formula	space group	case	theory	remark	result
the gas-phase dissociative electron attachment e⁻ + GeHMe → GeMe⁻ + H	-	-	B2GP-PLYP-D3(BJ)//ωB97X-D3(BJ)	not checked against measurements	thermochemical threshold Eth(0 K) 2.07 eV
InGaZnO4 (IGZO)	P2/m	gallium-site aluminum next to interstitial oxygen, Ga and Zn ordered in rows, charge -2, atom: Al with 5 O at 1.74 to 2.12 Å, part of the defect	DFT (r2SCAN)	-	ground-state partial charge on aluminum from Bader analysis 2.50 e
free-standing wurtzite (P6_3mc) AlN(0001) slab with 6 cation layers	-	pristine surface	r2SCAN+rVV10	not checked against measurements; it may have no barrier to the lower form; only metastable	polar displacement ratio u_mid/u_bulk (mid-film component along u_bulk) 85 %; magnitude of the in-plane cation off-centering relative to the anions at the slab center 0.000 angstrom; polar displacement of cations relative to anions at the film center, toward the positive surface 0.500 angstrom
4H-silicon carbide	-	silicon-on-carbon antisite defect next to a carbon-site vacancy, 4H polytype, charge +1, spin 1/2, on the quasi-cubic site of C and the quasi-cubic site of C, about C1 symmetry, nucleus: Si with 4 Si at 2.16 to 2.21 Å, part of the defect, 3.5 Å from the atom with the most spin	PBEsol on HSE06 geometries	the isotropic part lacks core polarization	isotropic hyperfine interaction with the ²⁹Si nucleus -4.88 MHz; anisotropic ²⁹Si hyperfine constant b (A∥ = a + 2b) -5.42 MHz
a parallel bilayer of PtSe2 on ZrS2 in AbC BcA stacking	-	sites lettered from the bottom, anions in capitals, strained to a common lattice	DFT-LDA	not checked against measurements	energy difference ΔE from the AbC AbC configuration 36.88 meV per unit cell; interlayer gap Δz between the interfacial atomic planes 2.912 angstrom; electrostatic potential difference (vacuum above minus vacuum below) 135.0 mV; interlayer shear frequency ωS in the rigid-layer model 13.4 cm⁻¹; rigid-layer LBM frequency 34.1 cm⁻¹
Ge (germanium)	Fd-3m	uniaxial strain ⊥ (100), zero transverse strain	HSE06 on r2SCAN geometries	on a coarse k-mesh that may miss the band edges	band gap at the r2SCAN maximum stress 0.00 eV
Ge–Ge bond scission in the Ge model cluster GeF3–GeH3 by F⁻(aq)	-	3 extra explicit H2O, [etchant] = 1 M, associative pathway	LC-ωPBE-D3(BJ)/SMD//B3LYP-D4	this method missed its lab check; the change with temperature is unreliable; ωB97M-V's barriers for Ge and SiGe are far above those from measured etch rates	log10 of the per-bond transition state theory rate in s⁻¹ at 80 °C in 1 M etchant -11.2
dissociation step *CCC → *C2 + *C on the Si-terminated (10-12) facet of TaSi2	-	-	optB88-vdW//rev-vdW-DF2	not checked against measurements; the surface itself rearranges	ΔrE for separately adsorbed species 0.85 eV
gaseous Ru(CO)4	-	name: tetracarbonylruthenium	r2SCAN-D4//ωB97X-D3(BJ)	not checked against measurements	vertical ionisation energy (VIE) 8.47 eV; adiabatic ionization energy 7.72 eV; VEA 1.59 eV; electron affinity (adiabatic) 2.12 eV; vertical detachment energy of the anion 2.47 eV
beta-Ga2O3	C2/m	Ca on Ga's site, octahedral Ga site, charge -1	hybrid DFT (HSE06)	-	smallest eigenvalue of the on-site force-constant matrix of Ca 10.7 eV/Å²; intermediate principal on-site spring constant k_mid of calcium 16.0 eV/Å²; on-site force constant of Ca along the stiffest direction 17.6 eV/Å²
reaction Co(CH2CHCH2)(CO)3* → Co(CH2CHCH2)(CO)2* + CO* on Co/Si-terminated CoSi(100) precovered with 3.8 CO per nm²	-	surface cell area 1.56 nm²	harmonic transition-state theory on r2SCAN+rVV10//rev-vdW-DF2	the same calculation in rev-vdW-DF2 missed its lab check on clean surfaces' barriers; the energy of spin polarization is rev-vdW-DF2's; an adsorbed state may be short-lived; the barrier may be too high, as the path starts above the reactants' lowest state; an earlier saddle may be higher; the slab's lower magnetic state isn't used	log10 of the backward rate constant in site⁻¹ s⁻¹ at 300 °C and unit coverages -9.4
sinoite (disilicon dinitride oxide)	-	P_i migration, path: the lowest for long-range travel along one line, charge -1	DFT (PBEsol)	not checked against measurements	migration energy barrier 1.20 eV; migration volume (positive if pressure raises the barrier) -4.2 Å3; strain derivative of the migration barrier for biaxial strain in the (001) plane (tensile positive) 88 meV/%; slope of the hopping barrier versus tensile strain for uniaxial loading along [100] 31 meV/%